First-principles data

molybdenum trioxide-II (space group P2_1/m), P at the Mo position, 25% P doping by DFT (r2SCAN) -> net spin magnetic moment per cell 1 Bohr magnetons, maximum local spin moment 0.571 Bohr magnetons
2H-niobium diselenide, Hf at the Nb position, site fraction 1/8 by HSE06+D3(BJ) (remark: doubtful: it includes the strain energy of another functional's geometry) -> energy of substitution -0.98 eV
cubic VRh7 intermetallic (space group Fm-3m) by DFT (r2SCAN) -> a 7.575 Å
tI32-BaGe3, Ca at the Ba position (12-fold site), site fraction 1/8 by hybrid DFT (HSE06) -> average DOS within approximately ±0.4 eV of the Fermi level 0.325 states/eV per atom
SrCa2Zn2Si2 (space group R-3m), (11-20) surface, 4.2 Å film by HSE12s -> calculated E_g 0.00 eV
TiMo4S8Se2, neutral antisite Se on the Mo sublattice (site 3 of 4) in a sheet, 30-site supercell, all Δμ = 0 relative to the elemental phases by hybrid DFT (HSE06) (remark: doubtful: it includes the strain energy of another functional's geometry) -> formation enthalpy 6.36 eV
pyrite platinum pernitride, Au at the Pt position, site fraction 1/8 by DFT (r2SCAN) -> a 4.860 Å
HfTi3C2N2 (space group Pmmm) by SCAN -> average DOS within approximately ±0.4 eV of the Fermi level 0.288 states/eV per atom
TiNi4P2 (space group P42/mnm), (001) surface, 3.5 Å film by PBEsol+DMFT -> long-time d-shell moment in the paramagnet (maximum over sites) 0.151 Bohr magnetons, max. instantaneous d moment 1.592 Bohr magnetons, quasiparticle mass enhancement 1.571
tetragonal CaCuBi intermetallic (space group P4/nmm), (100) slab, 11.3-Å-thick slab by hybrid DFT (HSE06) (remark: doubtful: it includes the strain energy of another functional's geometry) -> surface energy per unit area 0.67 J/m2
Co3PtNi2 intermetallic, (100) surface slab, thickness: approx. 11 Å, indexing: ordered cell by hybrid DFT (HSE06) -> work function φ 4.19 eV
monoclinic PoHgSe2 (space group C2/m) by rVV10 (remark: doubtful: the gap is so narrow that the bands may be crossed or inverted) -> calculated E_g 0.05 eV